DFT results

Formula; Symmetry; Case; Functional; Remark; Result
HfZr₂Rh₃(001) slab; Immm; 14.9 Å film; PBEsol; -; E_surf 1.7 J/m^2
zircon-type thulium vanadate; -; -; r2SCAN; -; maximum local spin moment 1.958 μB
BaZnSe2; P42/m; -; r2SCAN; -; "second-order elastic constant C44 16.32 GPa; ν (Hill average) 0.288; aggregate compressional wave velocity V_P 3.213 km s⁻¹; polycrystalline transverse sound velocity 1.754 km s⁻¹; elastic Debye temperature θ_D 176.8 K"
Ti₂Pt₃Cu₃; R32; -; r²SCAN+rVV10; -; theoretical electronic band gap 0.0 eV
CaRuO₄; I4₁; neutral O self-interstitial, 24-atom cell; rMS-RPBEl; -; "net spin magnetic moment per cell 0.000 μB; maximum local spin moment 1.071 μB"
CaCuBi(110) slab; F4̄3m; 9.3 Å film; r2SCAN; -; conduction band minimum below the vacuum level 3.1 eV
L12 CrPt3; Pm-3m; As substituting for Cr, 1 in 8; r2SCAN; -; "a-axis lattice constant 3.906 Å; ⟨d_NN⟩ (dopant site, 12-fold coordination) 2.786 Å; ΔV_atom/V_atom 0.938 %"
MoCr₄(101) slab; I4/m; 10.6 Å film; WC; doubtful: it includes the strain energy of another functional's geometry; E_surf 3.6 J/m^2
TaSnPtS₆; Cm; freestanding sheet, 1 layer; r²SCAN+rVV10; -; theoretical electronic band gap 0.0 eV
MgAg₂Cu; -; (100) slab, about 10 Å thick ({110} on the underlying tetragonal axes), with Pd for the outermost Ag; HSE12s+SOC; doubtful; D(E) averaged from about 0.2 eV below to about 0.2 eV above E_F 0.226 states/eV per atom
Ti2Pt3S5Se5; Cm; sheet, 2 layers; HISS; doubtful: this k-mesh is coarse for a metal; ionization potential (IP) 6.6 eV
Ti3AlO; Cmcm; (110) surface, 11.6 Å film; HSE06; -; E_vac − E_F 3.4 eV
Si₄CGe₃; P4̄m2; neutral Ge monovacancy (site 1 of 2), 64-atom cell, from the pure elements; PBEsol; -; formation energy E_f 1.4 eV
Ta₂Co₃Cu₃; Cm; -; HSE06; -; theoretical electronic band gap 0.0 eV
ZnAlPS; -; (112̄0) slab, about 13 Å thick (on the ordered crystal's own axes), with N for the outermost P; r2SCAN; -; ionization potential (IP) 5.5 eV
Cs2U2O7; C2/m; Ba substituting for Cs, 16.7% Ba; r2SCAN; -; "net spin magnetic moment per cell 1 μB; maximum local spin moment 0.401 μB"
Ta₃Mo(100) slab; Pmma; 4.6 Å film; r²SCAN+SOC; -; D(E) averaged from about 0.2 eV below to about 0.2 eV above E_F 1.238 states/eV per atom
Au₉Ag₂Sn; P4/mmm; -; r2SCAN; -; "a-axis lattice constant 4.152 Å; unit cell dimension c 12.51 Å"
Y₃Au₂Zn; -; (110) slab, about 13 Å thick; HSE06; -; D(E) averaged from about 0.2 eV below to about 0.2 eV above E_F 0.567 states/eV per atom
YPd₂Ga(001) slab; Pnma; 8.3 Å film; r²SCAN+SOC; -; D(E) averaged from about 0.2 eV below to about 0.2 eV above E_F 0.492 states/eV per atom
NaNiO₂ (sodium nickel oxide); Pmmn; (010) surface, 9.0 Å film; r2SCAN; -; E_surf 0.3 J/m^2
HfTi₂Al₂(100) slab; P4/mbm; 7.4 Å film; optB88-vdW; -; E_vac − E_F 4.1 eV
Sc₈ZrN₆; R3̄; -; PBEsol; -; E_form -1.7 eV per atom
Sr2TeI2; P-3m1; -; HSE06+D3(BJ); -; "theoretical width of the largest electronic gap close to E_F 3.517 eV; theoretical gap between the highest occupied and lowest unoccupied levels 3.517 eV"
GeSSe; Pccm; -; PET-MAD-S 1.6+D3(BJ) (machine-learned potential); doubtful: it relaxed to a cell whose proportions differ from the given one's by over 8%; E_form -0.3 eV per atom
Cs₂PoAt₆(111) slab; Fm3̄m; 13.8 Å film; HSE06; -; theoretical electronic band gap 1.9 eV
AgCu₂AsS₄; Pmn2₁; -; r2SCAN; -; E_form -0.3 eV per atom
Mg₂InAl₃O₈; C2/m; neutral O monovacancy (next to 1 Al), 28-atom cell; HSE06; -; "theoretical width of the largest electronic gap close to E_F 3.438 eV; theoretical gap between the highest occupied and lowest unoccupied levels 3.438 eV"
Al₂ZrO₅; Cmcm; -; HSE06; -; V/N 11 Å^3/atom
Ga₅N₃S₃; Pmm2; -; PET-OMAD-S (machine-learned potential); -; V/N 15 Å^3/atom
Pd₂Ge; I4/mmm; -; HSE06; -; "D(E) averaged from about 0.2 eV below to about 0.2 eV above E_F 0.244 states/eV per atom; average band velocity magnitude at E_F 11.04 10⁵ m/s"
TiRuAl₂; F4̄3m; neutral Ti-on-Ru antisite defect, 32-atom cell, from the pure elements; HSE06; doubtful: it includes the strain energy of another functional's geometry; formation energy E_f 2.8 eV